Crystal; Space group; Functional; Remark; E − E(R-3c) [meV atom⁻¹]
lithium metaniobate (LiNbO3); C2/m; DFT-PBEsol; doubtful: it includes the strain energy of another functional's geometry; 26.35
beta-gallium sesquioxide; C2/m; MACE-MPA-0 (machine-learned potential); -; -28.20